DFT results

r2SCAN+rVV10 predicts that a bilayer of PtSSe (S-Pt-Se from the bottom) on GaS with its upper layer shifted 5/12 of the cell's long diagonal from AbbA AcB stacking (sites lettered from the bottom, anions in capitals, strained to a common lattice, AbbA BaC is at 1/3) (remark: not checked against measurements) has a ΔE vs. AbbA BaC stacking of 8.46 meV per unit cell, an interlayer gap Δz between the interfacial atomic planes of 3.156 Å and an electrostatic potential jump from the vacuum below to the vacuum above of 614.9 mV.